[HSE06] a Ga dangling bond (backed by three N) with Ge in place of the Ga near the interface of SiO2 on the polar faces of GaN, 0.7 Å into the GaN from interface 1, the Ga face, (0001), of GaN against SiO2 (remark: one site in one model): net spin moment (charge state 0) = 0.00 μB, length of the Ge atom's shortest bond, to N (charge state 0) = 1.993 Å, intrinsic atomic orbital (IAO) charge of the Ge atom (charge state 0) = 0.68 e
[HSE06] interstitial H near the interfaces of Hf0.5Zr0.5O2 over SiO2 on Si(001), 4.8 Å into the amorphous Hf0.5Zr0.5O2 from interface 2, the first interface of SiO2 with Hf0.5Zr0.5O2, bonded to 1 O at charge +1, bonded to 1 Hf + 2 Zr at charge -1 (remark: one site in one model): net spin moment (charge state -1) = 0.00 μB, length of the H atom's shortest bond, to Zr (charge state -1) = 2.05 Å, intrinsic atomic orbital (IAO) charge of the H atom (charge state -1) = -0.32 e
[HSE06] O vacancy near the amorphous HfO2/amorphous InGaZn4O7 interface, at a depth of 5.4 Å in amorphous HfO2 from interface 1, 3-fold coordinated by Hf (remark: one site in one model): net spin moment (charge state 0) = 0.00 μB, shortest distance across the vacancy, Hf-Hf (charge state 0) = 3.31 Å
[HSE06] O vacancy close to the interface between SiO2 and 4H-SiC(11-20), at a depth of 1.7 Å in amorphous SiO2 from interface 2, 2-fold coordinated by Si (remark: one site in one model): net spin moment (charge state 0) = 0.00 μB, shortest distance across the vacancy, Si-Si (charge state 0) = 2.48 Å
[HSE06] Ge dangling bond (backed by two Ge and one O) with P in place of the Ge near the interface of Al2O3 on Ge(001), at a depth of 0.2 Å in Ge, measured from interface 2 between its lower (001) face and Al2O3 (remark: one site in one model): net spin moment (charge state 0) = 0.00 μB, length of the P atom's shortest bond, to O (charge state 0) = 1.603 Å, intrinsic atomic orbital (IAO) charge of the P atom (charge state 0) = 0.62 e
[HSE06] interstitial Li inside the layer in free-standing monolayer 2H-MoTe2 (remark: the same atoms are lower as another defect; the spin is unsure; such sites, shapes and spins missed their lab check): net spin moment (charge +1) = 2 μB, net spin moment (charge -1) = 2 μB
[HSE06] N-decorated O vacancy near the interface of amorphous Al2O3 on amorphous InGaZnO4, d_int = 1.5 Å (in a-InGaZnO4, from interface #1) (remark: one site in one model; the passivant doesn't stay bonded at the defect; the defect moves or rebonds away from this site; its depth differs with its charge): net spin moment (charge state +4) = 1 μB, length of the N atom's shortest bond, to O (charge state +4) = 1.132 Å, intrinsic atomic orbital (IAO) charge of the N atom (charge state +4) = 0.15 e, largest Hirshfeld spin of one atom, on N (charge state +4) = 0.48 μB
[HSE06] H interstitial embedded within the layer of free-standing monolayer InSe (remark: such sites, shapes and spins missed their lab check): net spin moment (charge -1) = 0.0 μB, distance from the H atom to its nearest neighbour, In (charge -1) = 2.19 Å, Bader charge of the H atom (charge -1) = -0.55 e
[HSE06] F-decorated O vacancy near the interface of amorphous SiO2 on amorphous InGaZnO4, d_int = 2.2 Å (in a-InGaZnO4, from interface #2) (remark: one site in one model): net spin moment (charge state +1) = 0.00 μB, length of the F atom's shortest bond, to Ga (charge state +1) = 1.931 Å, intrinsic atomic orbital (IAO) charge of the F atom (charge state +1) = -0.62 e
[r2SCAN] one additional Zn atom in an amorphous SiOₓ network with x = 1.5, 0 charge state, average over supercells (remark: the glass is a bond-switching model): net spin moment (at the transition state of migration) = 0 μB, distance from Zn to its nearest atom (at the transition state of migration) = 2.44 Å, strain energy of the glass (at the transition state of migration) = 0.40 eV
[HSE06] Si on Sn's site in free-standing monolayer 1T-SnSe2 (remark: such sites, shapes and spins missed their lab check): net spin moment (charge 0) = 0.0 μB, distance from the Si atom to its nearest neighbour, Se (charge 0) = 2.51 Å, Bader charge of the Si atom (charge 0) = 1.81 e
[HSE06] Ga dangling bond (backed by two As and one O) with added F near the interface of Al2O3 on cation-terminated In0.5Ga0.5As(001), 0.3 Å inside In0.5Ga0.5As from interface 2, where its bottom cation-terminated (001) surface meets Al2O3 (remark: one site in one model; the passivant also bonds to other atoms): net spin moment (charge state 0) = 0.00 μB, length of the F atom's shortest bond, to Ga (charge state 0) = 1.866 Å, intrinsic atomic orbital (IAO) charge of the F atom (charge state 0) = -0.50 e
[HSE06] interstitial H near the interfaces of HfO2 over SiO2 on Si(110), 2.7 Å into the amorphous SiO2 from interface 4, the lower (110) face of Si against SiO2, bonded to 1 O at charge +1, bonded to 1 H at charge -1 (remark: one site in one model; the defect moves or rebonds away from this site): net spin moment (charge state -1) = 0.00 μB, length of the H atom's shortest bond, to H (charge state -1) = 0.746 Å, intrinsic atomic orbital (IAO) charge of the H atom (charge state -1) = -0.01 e
[HSE06] Fe interstitial inside the layer of free-standing monolayer 2H-WSe2 (remark: the same atoms are lower as another defect; may be a broken-symmetry spin state; such sites, shapes and spins missed their lab check): net spin moment (charge -1) = 1 μB
[HSE06] O vacancy near the amorphous HfO2/amorphous InGaZnO4 interface, at a depth of 2.8 Å in amorphous InGaZnO4 from interface 2, with 1 Ga, 2 In and 1 Zn nearest neighbors (remark: one site in one model): net spin moment (charge state 0) = 0.00 μB, shortest distance across the vacancy, Ga-In (charge state 0) = 3.06 Å
[HSE06] a Ga dangling bond (backed by three N) near the interface of Al2SiO5 on GaN(0001), 0.8 Å into the GaN from interface 1, the Ga face, (0001), of GaN against Al2SiO5 (remark: one site in one model): net spin moment (charge state -1) = 0.00 μB, length of the Ga atom's shortest bond, to N (charge state -1) = 2.125 Å, intrinsic atomic orbital (IAO) charge of the Ga atom (charge state -1) = 0.30 e
[HSE06] Si_W defect in a free-standing 2H-WS2 monolayer (remark: the spin is unsure; such sites, shapes and spins missed their lab check): net spin moment (charge 0) = 2 μB
[HSE06] a Ge dangling bond (backed by two Si and one Ge) near the interface of SiO2 on relaxed Si0.75Ge0.25(001), 0.9 Å into the Si0.75Ge0.25 from interface 1 (remark: one site in one model): net spin moment (charge state +1) = 0.00 μB, length of the Ge atom's shortest bond, to Si (charge state +1) = 2.394 Å, intrinsic atomic orbital (IAO) charge of the Ge atom (charge state +1) = 0.19 e
[r²SCAN+rVV10] one O2 molecule on free-standing pristine monolayer 1H-MoS2, in the physisorbed state: net spin moment = 2 μB
[HSE06] H-decorated O vacancy near the interface of amorphous Al2O3 on amorphous SiO2, d_int = 0.6 Å (in a-Al2O3, from interface #1) (remark: one site in one model; the passivant doesn't stay bonded at the defect; its depth differs with its charge): net spin moment (charge state +2) = 1 μB, length of the H atom's shortest bond, to O (charge state +2) = 0.970 Å, intrinsic atomic orbital (IAO) charge of the H atom (charge state +2) = 0.40 e, largest Hirshfeld spin of one atom, on Si (charge state +2) = 0.62 μB
[HSE06] H interstitial defect near the Al2O3–GaN(0001) interface, interface 1: amorphous Al2O3 on the (0001) Ga-terminated face of GaN, site 3.7 Å into the Al2O3, bonded to 1 O at q = +1, to 2 Al at q = -1 (remark: one site in one model; its depth differs with its charge): net spin moment (charge state +1) = 0.00 μB, length of the H atom's shortest bond, to O (charge state +1) = 0.968 Å, intrinsic atomic orbital (IAO) charge of the H atom (charge state +1) = 0.41 e
[HSE06] interstitial H near the interface of Si3N4 on Si(001), 1.0 Å into the Si from interface 1, bonded to 1 N at charge +1, bonded to 1 Si at charge -1 (remark: one site in one model): net spin moment (charge state -1) = 0.00 μB, length of the H atom's shortest bond, to Si (charge state -1) = 1.482 Å, intrinsic atomic orbital (IAO) charge of the H atom (charge state -1) = -0.14 e
[HSE06] Si dangling bond (backed by two O and one Ge) with P in place of the Si near the interface of SiO2 on Ge(001), d_int = 1.1 Å (in a-SiO2, from interface #2) (remark: one site in one model): net spin moment (charge state 0) = 0.00 μB, length of the P atom's shortest bond, to O (charge state 0) = 1.61 Å, intrinsic atomic orbital (IAO) charge of the P atom (charge state 0) = 0.91 e
[HSE06+D3(BJ)] V_O near the interface of amorphous HfO2 deposited on monolayer WSe2, at a depth of 6.3 Å in amorphous HfO2 from interface 2, 3-fold coordinated by Hf (remark: one site in one model; the defect moves or rebonds away from this site): net spin moment (charge state +2) = 0.00 μB, shortest distance across the vacancy, Hf-Hf (charge state +2) = 3.42 Å
[HSE06] O vacancy with added H near the interface of SiO2 on Si(001) (model 2), z = 0.8 Å into Si, with z = 0 at interface 1 (remark: one site in one model; the passivant doesn't stay bonded at the defect): net spin moment (charge state 0) = 1 μB, length of the H atom's shortest bond, to Si (charge state 0) = 1.491 Å, intrinsic atomic orbital (IAO) charge of the H atom (charge state 0) = -0.10 e, largest Hirshfeld spin of one atom, on Si (charge state 0) = 0.53 μB
[HSE06] W_Ga + H near the interface of amorphous HfO2 on amorphous InGa3Zn2O8, d_int = 5.8 Å (in a-InGa3Zn2O8, from interface #1) (remark: one site in one model): net spin moment (charge state +3) = 1 μB, largest Hirshfeld spin of one atom, on W (charge state +3) = 0.75 μB
[HSE06] V_O + 2 H near the a-HfO2/a-In2O3 interface, d_int = 0.0 Å (in a-HfO2, from interface #1) (remark: one site in one model; the passivant doesn't stay bonded at the defect; its depth differs with its charge): net spin moment (charge state +4) = 0.00 μB
[HSE06] a Si dangling bond (backed by two Ge and one O) with Al in place of the Si near the interface of HfO2/SiO2 on Si0.75Ge0.25(001) strained to Si, 0.4 Å into the Si0.75Ge0.25 from interface 4, the lower (001) face of Si0.75Ge0.25 against SiO2 (remark: one site in one model): net spin moment (charge state 0) = 0.00 μB, length of the Al atom's shortest bond, to O (charge state 0) = 1.687 Å, intrinsic atomic orbital (IAO) charge of the Al atom (charge state 0) = 0.77 e
[HSE06] O-vacancy center plus extra F in the near-interface region of the Si4O5N2/Si(001) structure, d_int = 0.3 Å (in a-Si4O5N2, from interface #1) (remark: one site in one model; its depth differs with its charge): net spin moment (charge state +1) = 0.00 μB, length of the F atom's shortest bond, to Si (charge state +1) = 1.667 Å, intrinsic atomic orbital (IAO) charge of the F atom (charge state +1) = -0.48 e
[HSE06] a Ga dangling bond (backed by three N) near the interface of Al2O3 on Al0.25Ga0.75N(0001), 0.8 Å into the Al0.25Ga0.75N from interface 1, the Ga face, (0001), of Al0.25Ga0.75N against Al2O3 (remark: one site in one model): net spin moment (charge state 0) = 1 μB, length of the Ga atom's shortest bond, to N (charge state 0) = 1.991 Å, intrinsic atomic orbital (IAO) charge of the Ga atom (charge state 0) = 0.59 e, largest Hirshfeld spin of one atom, on Ga (charge state 0) = 0.47 μB
[HSE06] Se_S point defect in suspended monolayer 1T-SnS2 (remark: such sites, shapes and spins missed their lab check): net spin moment (charge 0) = 0.0 μB, distance from the Se atom to its nearest neighbour, Sn (charge 0) = 2.68 Å, Bader charge of the Se atom (charge 0) = -0.70 e
[HSE06] C on B's site in free-standing monolayer h-BN (remark: such sites, shapes and spins missed their lab check): net spin moment (charge -1) = 0.0 μB, distance from the C atom to its nearest neighbour, N (charge -1) = 1.47 Å, Bader charge of the C atom (charge -1) = 0.75 e